DFT results

RhCuH4 [P4/mmm] was studied in r2SCAN, where its magnetic moment per atom equals 0.00 Bohr magnetons per atom.